Computed values

crystal & symmetry & system & functional & remark & result \\
\hline
Ge(H3SiO4)(H2O)3⁺ (aq) & - & seesaw, singlet, ligand bound by 1 O, protonated at O ×3; ligand, in any protonation state: silicate & ωB97M-V/SMD//B3LYP-D4 with no outer waters & - & highest occupied molecular orbital (HOMO) energy -10.119 eV; lowest unoccupied molecular orbital (LUMO) energy (state may be diffuse) 0.572 eV; ΔE_solv (continuum model) -344.7 kJ mol⁻¹; molecular dipole moment referenced to the center of mass 12.03 D \\
hydroxylated hexagonal La2O3(0001) surface at a coverage of 10.0 OH nm⁻² & - & O atom (bonded to H and C, and to La of the surface; donating an H bond to O) of intact adsorbed acetylacetone (enol), 0.83 nm⁻² coverage & r2SCAN on r2SCAN+rVV10 geometries & one of several forms of this termination; the surface is metastable, as it has a lower form; at best metastable, as a reacted form is lower; a bond of the surface opens; a little less sure, as it converged slowly & Bader charge on O in the core-hole state, including the charge of the hole -0.77 e; number of electrons gained by the adsorbate on core-hole formation from Bader analysis, which overestimates the charge transfer 0.23 \\
amorphous phase of In-Ga-Zn-O with 1:4:1 cation stoichiometry & - & O atom (bonded to 1 In, 1 Ga and 1 Zn at 1.86 to 2.11 Å), quenched, defect-free, sample ID 8 & r2SCAN with semicore states & such values missed their lab check; a learned potential made the glass & C_Q(¹⁷O) 4.14 MHz \\
zinc blende AlN with Ga on 12.5% of the cation sites and Gd on 12.5% of the cation sites & - & stress-free, one quasi-random Al36Ga6Gd6N48 cell & r2SCAN+rVV10 & - & effective CN of Al 4.0; mean bond length at Al sites 1.905 Å; effective CN of Gd 4.0; mean bond length at Gd sites 2.225 Å; effective CN of Ga 4.0; mean bond length at Ga sites 1.963 Å \\
gaseous WCl2Br & - & name: bromodichlorotungsten & G0W0@ωB97X-D3(BJ)//ωB97X-D3(BJ) & not checked against measurements & BE of occupied level 13 (levels counted from the highest, degeneracies grouped) 25.1 eV \\
wurtzite AlN with Ca on 12.5% of the cation sites and Sn on 12.5% of the cation sites & - & stress-free, one quasi-random Al36Ca6Sn6N48 cell, lowest unconstrained path found for polarization reversal in 48 formula units & DFT-LDA & not checked against measurements & transition-state energy for polarization switching, relative to the initial polar state 70.3 meV per formula unit \\
rock-salt magnesium oxide & - & fluorine-scandium pair (F_{O}–Sc_{Mg}), charge +1, spin 1/2, about C2v symmetry, nucleus: Sc with 5 O at 2.12 to 2.20 Å and 1 F at 2.26 Å, part of the defect and with the most spin & HSE & not checked against measurements; the sign means little, as η is near 1 & e²qQ/h of ⁴⁵Sc -13.4 MHz; electric field gradient asymmetry parameter 1 \\
Σ5 (310)[001] symmetric tilt grain boundary in CsCl-type NiAl & - & stretched perpendicular to the GB plane at 0 K, in-plane lattice parameters fixed, bicrystal of 112 sites, 5.7 Å minimum width, GBs 13 Å apart, energy cutoff of 450 eV, strain measured from the undoped bicrystal length, tension taken as positive & r²SCAN & not fully relaxed & normal stress at 16.5% strain 14.8 GPa; normal stress at 18% strain 14.4 GPa; normal stress at 24% strain 13.1 GPa \\
hexagonal V2AlC (vanadium aluminum carbide) & #194 & nitrogen in an interstitial position, p(NH3) = p(H2) = 1 bar, assuming no compound formation & RPBE on rescaled r2SCAN geometries & not checked against measurements; beyond the dilute limit, so only a formal value & log₁₀ solubility of N (N/host atomic ratio) at 400 °C -1.6; log₁₀ solubility of N (N/host atomic ratio) at 800 °C -0.6 \\
wurtzite zinc oxide & #186 & gallium-vacancy pair (Ga_{Zn}–V_{O}), spin state with total moment 0 μB for defect charge +3 and 1 μB for defect charge +2, metastable form of the defect at charge +2 & HISS & one charge is never the lowest (negative U); the pair isn't bound at some charges; such barriers missed their lab check, and real ones can be far lower & classical h⁺ capture barrier (CCD curve crossing, q_initial = +2) 0.24 eV \\
reaction of the H2F3⁻ anion with Si(OH)F2–OSi(OH)3 (model compound for SiO2) that cleaves the Si–O linkage in water & - & with 3 extra explicit water molecules and 1 M etchant, via an associative route other than the lowest route identified & PBE0-D3(BJ)/SMD//B3LYP-D4 & this method missed its lab check & Gibbs free energy barrier at 25 °C (largest rise from the reactants or any preceding minimum) 36.2 kJ mol⁻¹ \\
reaction of the NH2O⁻ anion with GeH3–SiH3 (model compound for SiGe) that cleaves the Ge–Si linkage in water & - & adduct-free direct pathway, 1 M etchant, 3 added explicit waters & ωB97M-V/SMD//B3LYP-D4 & this method missed its lab check; no saddle was found, so a constrained structure stands in for it & Gibbs free energy of the first transition state (Ge-O bond formation and Ge-Si bond cleavage) relative to the separated reactants at 25 °C 101.4 kJ mol⁻¹ \\
vitreous GeSe2 & - & one H2O molecule, guest in the most stable position of one cell, its centre 2.52 Å from the nearest atom of the empty glass, nearest guest–host pair O–Ge at 1.98 Å & r2SCAN on r2SCAN+rVV10 geometries & not checked against measurements; a learned potential made the glass; bonds of the glass change & gas insertion energy E_ins (w.r.t. the free gas, negative for binding) -0.37 eV \\
cubic SrTiO3 (Pm-3m) with Ge/(Ge+Ti) = 3.7% (6.2×10²⁰ cm⁻³) & - & neutral dopants on a regular lattice, r2SCAN cell of the dopant-free crystal, SOC off & LAK on r2SCAN geometries & the same calculation in HSE06 missed its lab check & theoretical energy gap change due to doping, between the band edges of host character 0.014 eV \\
hafnon (hafnium silicate) & - & cobalt atom occupying a hafnium lattice site, charge -2, spin 3/2, about Cs symmetry, nucleus: O with 1 Si at 1.60 Å and 1 Hf at 2.03 Å, 2.33 Å from the atom with the most spin, mean of 2 alike & HSE & - & p contribution to the site's PAW-sphere spin magnetisation 0.017 electrons \\
amorphous phase of In-Ga-Zn-O with 1:1:4 cation stoichiometry & - & O atom (bonded to 1 In and 3 Zn at 1.90 to 2.06 Å), quenched, defect-free, sample ID 6 & r2SCAN with semicore states & such values missed their lab check; a learned potential made the glass & C_Q(¹⁷O) 1.81 MHz \\
clean bixbyite-type Y2O3(111) & - & etch step CH2F2(g) → CH2F (on 1 O and 1 Y) + F (on 3 Y) (CH2F2 breaking its C-F bond), simulation cell of 1.94 nm² & r2SCAN+rVV10 & - & change in the slab's outward dipole per simulation cell from the unreacted surface to the products before desorption 0.11 e Å \\
bare W(110) & - & O atom (bonded to C and Si) of intact adsorbed Si(OEt)4, coverage 0.88 per nm² & r2SCAN+rVV10 & partly dissociated, with a bond stretched by over 18%; at best metastable, as a reacted form is lower & internuclear distance of the oxygen-carbon bond 1.43 Å; internuclear distance of the oxygen-silicon bond 1.65 Å; vertical distance above the highest heavy atom of the adsorbate-free surface 3.8 Å \\
layered hexagonal (held flat) AlN with Mg on 4.17% of the cation sites and Ge on 4.17% of the cation sites & - & stress-free, one quasi-random Al44Mg2Ge2N48 cell & DFT-LDA & not checked against measurements & E − Ewz 192.0 meV per formula unit \\
trigonal lithium niobate & - & platinum atom occupying a niobium lattice site & r2SCAN with HSE06 band edges & a further charge may be stable & lowest stable defect charge state -3 e \\
α-cristobalite SiO2(101) with 4.9 single silanols per nm², then modified (added HCl: 0.6 per nm²) & - & recoil ejection of SiCl from the surface, kick along the outward normal to the group SiCl as a whole, which has 3 Si-O bonds to the surface and whose Si lies 3.51 Å below the highest atom, 1.63 nm² cell at 0 K & r2SCAN molecular dynamics & not checked against measurements & estimated outward translational kinetic energy of emitted SiCl far from the surface, given a recoil of 43.84 eV 20.36 eV; estimated outward translational kinetic energy of emitted SiCl far from the surface, given a recoil of 54.58 eV 34.22 eV \\
Si0.5Ge0.5(100)-(2 × 1) with singly H-capped dimer atoms and 0.8 × 10¹⁴ cm⁻² of H replaced by Cl & - & recoil ejection of SiCl from the surface, 8.045 eV of recoil energy imparted along the outward normal to the entire SiCl moiety, attached via 3 Si–Ge bonds with its Si lying 1.94 Å beneath the topmost atom, 1.22 nm² simulation cell, 0 K, single run & r2SCAN molecular dynamics & - & Δz of SiCl at 10.32 fs 0.50 Å; Δz of SiCl at 23.74 fs 1.07 Å; Δz of SiCl at 36.56 fs 1.52 Å; Δz of SiCl at 54.16 fs 2.03 Å; Δz of SiCl at 73.96 fs 2.52 Å; Δz of SiCl at 98.16 fs 3.01 Å \\
single adsorbed aluminum atom on (110)-oriented tantalum strained 1.5% in biaxial tension & - & - & transition-state theory on r2SCAN+rVV10 & not checked against measurements & single-path hopping rate in the most favorable direction at 25 °C 61000 s⁻¹; single-path hopping rate in the most favorable direction at 100 °C 2.4e+06 s⁻¹; single-path hopping rate in the most favorable direction at 250 °C 1.6e+08 s⁻¹; single-path hopping rate in the most favorable direction at 400 °C 1.6e+09 s⁻¹ \\
Ta(HI)(NH)I4* → Ta(NH)I4* + HI* on TaN(10-11) (ε phase, N-term.) & - & - & harmonic transition-state theory on RPBE//rev-vdW-DF2 & further bonds break past the saddle & base-10 logarithm of the forward reaction rate constant in s⁻¹ at 200 °C 11.9; base-10 logarithm of the forward reaction rate constant in s⁻¹ at 300 °C 12.0; base-10 logarithm of the forward reaction rate constant in s⁻¹ at 400 °C 12.0 \\